Relaxed structures from a DFT study of Ge on Ga's site at the As core of the 90° Shockley partial in GaAs (F-43m)

They can include metastable forms and reference structures, such as a clean host or a free molecule. Learned potentials proposed many of the starting structures, and made any amorphous part.

The defect in the dipole's cell (As288Ga287Ge, net moment 1 μB), relaxed in r2SCAN:
576
Lattice="19.6274 -19.6999 0.0151 21.968 19.6999 -0.0305 0 0 16.0337" pbc="T T T"
As 20.434 -16.826 0.021
Ga 22.726 -15.999 0.017
As 15.677 -13.541 0.02
As 22.623 -13.543 0.011
Ga 17.999 -12.715 0.019
As 10.982 -10.257 0.027
As 17.968 -10.254 0.012
Ga 20.288 -9.437 0.007
As 20.322 -6.977 0.005
Ga 22.638 -6.154 -0.002
Ga 29.48 -6.23 0.005
Ga 8.598 -6.117 0.021
Ga 15.703 -6.141 0.002
As 29.515 -3.789 -0.005
As 36.208 -3.768 0.003
As 8.505 -3.661 0.021
Ga 3.814 -2.865 0.02
Ga 18.19 -2.868 -0.003
As 18.533 -0.424 -0.004
Ga 1.119 0.417 0.031
As 35.436 2.805 0.027
As 21.141 2.872 -0.009
Ga 23.472 3.707 -0.013
Ga 37.747 3.698 0.005
Ga 16.642 3.75 -0.004
As 30.602 6.103 0.027
As 16.711 6.186 0
As 23.583 6.162 -0.006
Ga 19.003 6.992 -0.007
Ga 25.913 6.975 -0.002
Ga 32.942 6.951 0.009
As 19.023 9.441 -0.002
As 25.948 9.436 -0.002
Ga 14.426 10.199 0.017
Ga 21.321 10.264 -0.007
Ga 28.275 10.26 0.011
As 14.393 12.642 0.049
As 21.282 12.719 -0.008
As 28.248 12.724 -0.002
Ga 16.669 13.462 0.01
Ga 23.587 13.544 -0.008
As 23.475 15.999 -0.015
Ga 18.854 16.827 0.006
Ga 31.794 -2.998 0.131
As 3.457 -0.415 0.085
Ga 7.913 0.396 0.061
Ga 30.588 3.617 0.072
Ga 13.888 0.617 0.268
As 32.243 -0.653 0.536
Ga 11.646 0.608 1.304
Ga 12.179 -6.051 1.946
As 12.241 -3.569 1.854
As 28.74 -0.473 1.943
As 34.677 -0.53 1.937
Ga 24.324 0.425 1.924
As 10.972 2.93 1.895
Ga 8.708 7.012 1.943
As 16.986 -16.816 2.028
Ga 19.29 -15.986 2.026
As 19.173 -13.534 2.019
As 26.05 -13.505 1.989
Ga 14.472 -12.749 2.027
Ga 21.478 -12.716 2.013
As 14.467 -10.266 2.015
As 21.439 -10.262 2.008
As 28.311 -10.254 1.984
Ga 30.621 -9.502 1.995
Ga 9.819 -9.391 2.034
Ga 16.801 -9.435 2.018
Ga 23.74 -9.436 2.005
As 30.612 -7.069 1.997
As 16.84 -6.966 2.02
As 23.764 -6.984 2.002
As 9.83 -6.899 2.02
Ga 19.176 -6.153 2.011
Ga 26.067 -6.178 1.995
As 5.026 -3.67 2.033
As 19.305 -3.692 2.013
As 26.155 -3.722 1.991
Ga 21.641 -2.857 1.996
Ga 28.454 -2.929 1.994
Ge 35.099 -2.933 2.027
Ga 14.684 -2.81 1.978
As 21.969 -0.409 1.978
Ga 17.499 0.411 2.026
Ga 39.297 0.435 1.992
As 4.242 2.872 2.006
As 17.717 2.869 2
As 24.636 2.873 1.98
Ga 34.164 3.557 2.03
Ga 20.018 3.7 1.998
Ga 27.01 3.667 1.988
Ga 6.497 3.753 1.963
Ga 13.213 3.818 1.967
As 27.089 6.137 1.996
As 34.104 6.062 2.007
As 13.27 6.237 1.997
As 20.127 6.157 1.998
Ga 29.439 6.942 2.038
Ga 15.574 6.982 2.005
Ga 22.436 6.987 1.998
As 15.58 9.42 2.018
As 22.473 9.446 2
As 29.464 9.43 2.015
Ga 17.87 10.234 2.004
Ga 24.788 10.272 2.001
As 17.838 12.686 2.005
As 24.762 12.732 1.999
Ga 20.125 13.523 1.999
Ga 27.082 13.57 2.005
As 20.012 15.975 1.991
Ga 22.295 16.821 1.988
As 21.978 19.276 1.995
Ga 32.902 -6.289 2.094
Ga 7.348 -2.793 2.068
As 15.21 -0.4 2.058
Ga 4.657 0.424 2.073
As 31.71 2.752 2.116
As 32.847 -3.835 2.179
As 7.038 -0.339 2.207
Ga 31.007 0.373 2.354
As 11.756 -0.362 3.633
Ga 11.193 -2.751 3.915
Ga 27.626 0.406 3.905
Ga 35.863 0.395 3.923
Ga 9.86 3.799 3.924
As 9.848 6.232 3.94
As 20.443 -16.823 4.03
Ga 22.736 -15.995 4.028
As 15.685 -13.541 4.026
As 22.622 -13.544 4.018
Ga 18.005 -12.716 4.022
Ga 24.913 -12.722 4.008
As 10.982 -10.265 4.031
As 17.974 -10.258 4.017
As 24.868 -10.275 4.005
Ga 27.163 -9.477 3.993
Ga 13.305 -9.389 4.01
Ga 20.292 -9.44 4.013
As 20.326 -6.983 4.009
As 27.161 -7.042 3.997
As 13.324 -6.9 3.986
Ga 29.469 -6.328 4
Ga 22.638 -6.154 4.004
Ga 15.68 -6.11 4.022
Ga 8.675 -6.002 4.031
As 29.48 -3.912 3.969
As 36.24 -3.756 4.032
As 22.755 -3.698 3.999
As 15.777 -3.643 4.029
As 8.701 -3.495 4.036
Ga 3.788 -2.876 4.027
Ga 25.068 -2.876 3.992
Ga 18.159 -2.849 4.014
As 3.454 -0.421 4.026
As 25.331 -0.423 3.972
As 38.206 -0.418 3.994
Ga 1.139 0.423 4.011
Ga 14.055 0.394 4.045
Ga 20.866 0.422 4.015
As 28.147 2.826 4.016
As 35.441 2.836 4.015
As 14.286 2.869 3.954
As 21.153 2.874 3.998
As 7.577 2.997 3.993
Ga 16.58 3.682 3.997
Ga 23.485 3.704 3.989
Ga 37.761 3.702 3.997
As 16.681 6.139 4.006
As 23.596 6.166 3.996
Ga 32.943 6.941 4.014
Ga 12.137 7.015 3.999
Ga 18.98 6.962 4.002
Ga 25.927 6.988 3.997
As 12.128 9.444 4.003
As 19.011 9.416 4.005
As 25.97 9.458 4
Ga 14.436 10.195 4.028
Ga 21.31 10.25 4.004
Ga 28.302 10.301 4.01
As 21.274 12.706 4.004
As 28.307 12.785 4.003
Ga 16.681 13.469 4.004
Ga 23.577 13.533 4.001
As 23.458 15.987 3.997
Ga 18.882 16.837 3.986
As 18.52 -0.405 4.071
Ga 30.575 3.596 4.112
As 30.599 6.088 4.067
As 14.415 12.63 4.065
Ga 31.682 -3.008 4.223
Ga 8.074 0.607 4.293
As 31.172 -0.613 4.71
Ga 10.313 0.598 5.329
As 28.87 -0.616 5.741
As 34.826 -0.451 5.941
As 10.943 2.922 5.906
As 16.974 -16.82 6.039
Ga 19.282 -15.991 6.036
As 19.168 -13.537 6.03
As 26.047 -13.504 6.026
Ga 14.512 -12.701 6.027
Ga 21.476 -12.721 6.025
As 21.435 -10.265 6.019
As 28.31 -10.26 5.997
As 14.486 -10.234 6.011
Ga 30.61 -9.482 6.024
Ga 9.819 -9.394 6.033
Ga 16.818 -9.423 6.019
Ga 23.736 -9.442 6.008
As 30.603 -7.051 6.028
As 16.854 -6.964 6.011
As 23.758 -6.991 6.008
As 9.828 -6.903 6.033
Ga 19.186 -6.152 6.012
Ga 26.063 -6.2 6.003
Ga 12.176 -6.053 6.01
As 26.14 -3.753 5.996
As 5 -3.7 6.023
As 19.313 -3.697 6.006
As 12.229 -3.566 6.007
Ga 28.442 -3.019 5.96
Ga 21.647 -2.863 6.004
Ga 35.067 -2.904 6.033
Ga 7.308 -2.812 6.019
As 21.975 -0.415 6.012
Ga 24.288 0.441 5.99
Ga 39.329 0.433 5.996
As 4.237 2.876 6.021
As 17.695 2.865 6.007
As 24.618 2.885 6.002
Ga 13.233 3.711 5.968
Ga 20.012 3.689 6
Ga 26.975 3.702 5.991
Ga 34.252 3.685 6.04
Ga 6.502 3.754 6.022
As 20.122 6.15 6.006
As 34.16 6.149 6.017
As 13.258 6.162 5.986
As 27.077 6.162 6.009
Ga 8.711 7.001 5.961
Ga 15.554 6.959 6.011
Ga 22.434 6.977 6.001
Ga 29.423 6.97 6.041
As 15.573 9.404 6.029
As 22.468 9.436 6.007
As 29.458 9.448 6.021
Ga 17.864 10.229 6.006
Ga 24.784 10.257 6.005
As 17.836 12.682 6.008
As 24.751 12.716 6.004
Ga 20.121 13.528 6.007
Ga 27.068 13.547 6.001
As 20.004 15.983 6.002
Ga 22.293 16.826 6.002
As 22.029 19.288 6.005
Ga 32.896 -6.283 6.083
As 32.869 -3.849 6.148
Ga 14.64 -2.781 6.056
As 6.755 -0.402 6.099
Ga 4.477 0.414 6.066
Ga 17.323 0.42 6.068
As 31.918 2.825 6.135
As 14.93 -0.331 6.196
Ga 32.577 0.445 6.412
As 10.201 -0.389 7.638
Ga 10.815 -2.776 7.916
As 25.494 -0.419 7.922
Ga 27.884 0.421 7.868
Ga 35.938 0.391 7.923
Ga 9.875 3.768 7.926
As 20.44 -16.824 8.043
Ga 22.73 -15.995 8.037
As 15.683 -13.529 8.037
As 22.628 -13.538 8.029
Ga 18.005 -12.708 8.035
Ga 24.909 -12.679 8.018
As 10.982 -10.253 8.042
As 17.971 -10.248 8.028
As 24.88 -10.235 8.014
Ga 13.315 -9.416 8.019
Ga 20.291 -9.433 8.023
Ga 27.183 -9.438 8.001
As 20.325 -6.974 8.021
As 27.201 -6.99 8.008
As 13.355 -6.943 7.993
Ga 22.641 -6.151 8.014
Ga 29.504 -6.2 8.025
Ga 8.597 -6.117 8.038
Ga 15.703 -6.139 8.018
As 36.23 -3.786 8.004
As 8.504 -3.66 8.039
As 15.83 -3.684 8.011
As 22.765 -3.691 8.008
As 29.562 -3.743 8.01
Ga 3.812 -2.867 8.042
Ga 18.188 -2.867 8.015
Ga 25.085 -2.862 7.993
As 18.53 -0.423 8.014
As 38.239 -0.43 7.996
Ga 20.847 0.425 7.997
As 35.452 2.828 8.035
As 7.632 2.877 8.003
As 21.139 2.875 8.009
As 28.185 2.858 7.969
As 14.361 3 8.005
Ga 23.47 3.71 8.004
Ga 37.764 3.714 8.021
Ga 16.642 3.751 8.012
As 30.603 6.106 8.04
As 9.842 6.203 7.96
As 16.71 6.188 8.016
As 23.581 6.165 8.011
Ga 12.139 6.977 7.988
Ga 19.002 6.997 8.01
Ga 25.912 6.977 8.015
Ga 32.942 6.957 8.019
As 12.133 9.409 7.996
As 19.019 9.447 8.016
As 25.947 9.438 8.016
Ga 14.427 10.204 8.034
Ga 21.319 10.265 8.011
Ga 28.274 10.261 8.026
As 21.28 12.72 8.014
As 28.247 12.725 8.014
Ga 16.683 13.472 8.009
Ga 23.585 13.543 8.011
As 23.472 15.997 8.008
Ga 18.853 16.808 8.01
As 3.47 -0.416 8.114
Ga 1.14 0.42 8.073
Ga 7.912 0.396 8.079
Ga 30.591 3.621 8.084
As 14.403 12.644 8.072
Ga 31.87 -3.008 8.209
Ga 13.888 0.617 8.284
As 32.435 -0.621 8.7
Ga 11.646 0.607 9.32
As 34.708 -0.606 9.789
As 12.241 -3.569 9.871
As 28.769 -0.471 9.931
Ga 24.323 0.427 9.938
As 10.972 2.929 9.912
As 16.986 -16.815 10.047
Ga 19.292 -15.984 10.046
As 19.173 -13.532 10.037
As 26.047 -13.508 10.006
Ga 14.473 -12.744 10.041
Ga 21.479 -12.715 10.03
As 14.467 -10.262 10.031
As 21.44 -10.26 10.025
As 28.305 -10.261 10.001
Ga 30.613 -9.513 10.01
Ga 16.802 -9.433 10.034
Ga 23.741 -9.434 10.021
As 30.602 -7.085 10.013
As 16.84 -6.964 10.036
As 23.767 -6.981 10.017
As 9.83 -6.898 10.037
Ga 19.177 -6.152 10.026
Ga 26.071 -6.174 10.009
Ga 12.18 -6.05 9.963
As 19.306 -3.691 10.029
As 26.161 -3.717 10.001
Ga 35.1 -3.022 10.028
Ga 21.642 -2.857 10.009
Ga 28.463 -2.929 10.007
Ga 14.684 -2.809 9.996
As 21.968 -0.408 9.994
Ga 17.498 0.412 10.045
Ga 39.278 0.433 10.018
As 4.242 2.87 10.026
As 17.716 2.871 10.017
As 24.636 2.874 9.995
Ga 34.155 3.573 10.032
Ga 20.017 3.704 10.016
Ga 27.009 3.669 10.004
Ga 6.496 3.752 9.982
Ga 13.214 3.818 9.983
As 27.089 6.139 10.012
As 34.102 6.074 10.018
As 13.271 6.237 10.013
As 20.125 6.162 10.017
Ga 8.705 7.007 9.96
Ga 15.574 6.983 10.021
Ga 22.434 6.989 10.017
As 15.58 9.42 10.034
As 22.47 9.448 10.019
As 29.463 9.433 10.03
Ga 17.866 10.247 10.023
Ga 24.786 10.272 10.02
As 17.826 12.697 10.027
As 24.76 12.732 10.019
Ga 20.113 13.527 10.019
Ga 27.08 13.568 10.023
As 20.001 15.98 10.015
Ga 22.283 16.819 10.011
As 21.964 19.275 10.021
Ga 9.819 -9.39 10.05
Ga 32.885 -6.306 10.116
As 5.024 -3.671 10.053
Ga 7.347 -2.794 10.088
As 15.21 -0.399 10.075
Ga 4.663 0.423 10.099
As 31.704 2.773 10.136
Ga 29.437 6.947 10.051
As 32.854 -3.878 10.226
As 7.042 -0.34 10.228
Ga 31.017 0.396 10.405
As 11.757 -0.362 11.65
Ga 11.194 -2.751 11.932
Ga 27.643 0.4 11.905
Ga 35.691 0.413 11.948
Ga 9.861 3.797 11.941
As 20.442 -16.825 12.049
Ga 22.734 -15.997 12.046
As 15.677 -13.543 12.041
As 22.619 -13.546 12.035
Ga 18 -12.719 12.038
Ga 24.91 -12.725 12.025
As 10.983 -10.264 12.048
As 17.971 -10.26 12.033
As 24.863 -10.278 12.023
Ga 27.158 -9.482 12.01
Ga 13.306 -9.388 12.027
Ga 20.29 -9.442 12.029
As 20.326 -6.984 12.025
As 27.152 -7.049 12.013
As 13.324 -6.899 12.003
Ga 29.46 -6.338 12.014
Ga 22.637 -6.155 12.019
Ga 15.681 -6.109 12.039
Ga 8.676 -6.003 12.049
As 29.451 -3.924 11.994
As 22.756 -3.699 12.011
As 15.778 -3.643 12.046
Ga 3.782 -2.877 12.046
Ga 25.068 -2.875 12.002
Ga 18.16 -2.848 12.03
As 3.445 -0.423 12.046
As 25.342 -0.422 11.978
As 38.074 -0.427 11.958
Ga 1.127 0.42 12.032
Ga 20.869 0.422 12.032
As 28.147 2.826 12.03
As 14.286 2.869 11.971
As 21.154 2.874 12.014
As 35.415 2.857 12.024
As 7.577 2.995 12.01
Ga 16.58 3.684 12.015
Ga 23.486 3.704 12.006
Ga 37.753 3.699 12.01
As 16.681 6.14 12.023
As 9.847 6.229 11.956
As 23.596 6.165 12.013
Ga 32.942 6.941 12.032
Ga 12.137 7.012 12.015
Ga 18.977 6.968 12.021
Ga 25.928 6.987 12.014
As 12.127 9.439 12.018
As 19.006 9.425 12.026
As 25.97 9.457 12.017
Ga 14.435 10.19 12.045
Ga 21.306 10.254 12.024
Ga 28.302 10.3 12.027
As 21.267 12.71 12.024
As 28.308 12.784 12.02
Ga 16.676 13.493 12.038
Ga 23.571 13.534 12.02
As 23.45 15.987 12.018
Ga 18.842 16.824 12.011
As 36.222 -3.756 12.068
As 8.702 -3.496 12.053
As 18.521 -0.405 12.088
Ga 14.055 0.395 12.062
Ga 30.565 3.618 12.13
As 30.594 6.102 12.081
As 14.417 12.618 12.08
Ga 31.661 -3.045 12.214
Ga 8.078 0.607 12.312
As 31.14 -0.641 12.689
Ga 10.315 0.598 13.348
As 28.856 -0.63 13.755
As 10.944 2.922 13.923
Ga 19.272 -15.998 14.05
As 19.16 -13.543 14.046
As 26.044 -13.508 14.043
Ga 14.508 -12.705 14.046
Ga 21.469 -12.726 14.041
As 21.429 -10.27 14.036
As 28.305 -10.266 14.013
As 14.485 -10.237 14.029
Ga 30.605 -9.491 14.037
Ga 16.816 -9.426 14.036
Ga 23.73 -9.447 14.025
As 30.593 -7.063 14.042
As 16.854 -6.966 14.028
As 23.75 -6.997 14.025
Ga 19.186 -6.153 14.028
Ga 26.054 -6.206 14.018
Ga 12.176 -6.053 14.028
As 26.119 -3.759 14.014
As 5.001 -3.701 14.038
As 19.315 -3.697 14.022
As 12.23 -3.566 14.024
Ga 28.418 -3.032 13.98
Ga 21.649 -2.864 14.019
Ga 35.028 -2.899 14.034
Ga 7.309 -2.813 14.035
As 21.982 -0.416 14.027
As 34.743 -0.449 13.999
Ga 24.299 0.437 14.003
Ga 39.24 0.421 13.977
As 4.237 2.875 14.037
As 17.696 2.865 14.024
As 24.619 2.882 14.018
Ga 13.234 3.712 13.985
Ga 20.012 3.688 14.016
Ga 26.977 3.697 14.009
Ga 6.502 3.753 14.038
As 20.122 6.149 14.021
As 34.156 6.144 14.037
As 13.258 6.162 14.004
As 27.078 6.158 14.026
Ga 8.709 6.996 13.977
Ga 15.555 6.958 14.029
Ga 22.435 6.976 14.018
As 15.572 9.401 14.047
As 22.469 9.435 14.022
As 29.458 9.449 14.04
Ga 17.861 10.233 14.032
Ga 24.785 10.256 14.022
As 17.828 12.689 14.036
As 24.752 12.715 14.02
Ga 20.113 13.534 14.027
Ga 27.069 13.546 14.018
As 19.989 15.991 14.024
Ga 22.279 16.829 14.022
As 21.97 19.287 14.002
As 16.957 -16.824 14.05
Ga 9.82 -9.396 14.052
As 9.83 -6.904 14.05
Ga 32.886 -6.296 14.085
Ga 14.641 -2.781 14.073
As 6.756 -0.403 14.115
Ga 4.477 0.412 14.079
Ga 17.324 0.419 14.085
As 31.894 2.837 14.14
Ga 34.231 3.678 14.068
Ga 29.423 6.971 14.062
As 32.842 -3.869 14.154
As 14.931 -0.331 14.213
Ga 32.459 0.443 14.406
As 10.202 -0.39 15.655
Ga 10.816 -2.777 15.932
As 25.498 -0.422 15.942
Ga 27.891 0.413 15.892
Ga 9.875 3.769 15.943
Ga 24.905 -12.686 16.034
As 24.872 -10.244 16.032
Ga 27.174 -9.452 16.017
Ga 13.315 -9.418 16.037
As 27.182 -7.009 16.026
As 13.355 -6.945 16.011
As 15.831 -3.684 16.028
As 22.76 -3.693 16.028
Ga 25.079 -2.864 16.016
As 38.206 -0.424 16.018
Ga 35.879 0.349 16.015
Ga 20.852 0.423 16.012
As 7.632 2.877 16.019
As 28.185 2.853 15.989
As 14.361 3 16.022
As 9.841 6.203 15.976
Ga 12.138 6.977 16.005
As 12.13 9.409 16.013
